Calculated properties

PdY$_2$Sb$_2$ (space group #186); r2SCAN+rVV10; bulk elastic modulus: 82 GPa
Cr3PdB3 (space group Cmcm); r2SCAN; bulk elastic modulus: 169 GPa
Ga$_8$Ir$_3$Dy$_3$ (space group #71); r2SCAN; bulk elastic modulus: 112 GPa
TiSi2-type Al$_2$Ru; r2SCAN; bulk elastic modulus: 184 GPa
Zr2AgAu2 (space group P4/mbm); r2SCAN; bulk elastic modulus: 137 GPa
GaRh$_4$Sr$_2$Ge$_3$ (space group #115); r2SCAN; bulk elastic modulus: 116 GPa
Hf2NbSn (space group P4/mmm); r2SCAN; bulk elastic modulus: 126 GPa
La2Co3Ni (space group R-3m); r2SCAN; bulk elastic modulus: 88 GPa
Bi$_2$Ca$_3$O (space group #63); r2SCAN+rVV10; bulk elastic modulus: 46 GPa
C4H5ON2I (space group P-1); r2SCAN+rVV10; bulk elastic modulus: 12 GPa
cobalt pyrovanadate (Co$_2$V$_2$O$_7$) (space group #14); r2SCAN+U; bulk elastic modulus: 109 GPa
Mg3In4Ga (space group I4/mmm); r2SCAN; bulk elastic modulus: 47 GPa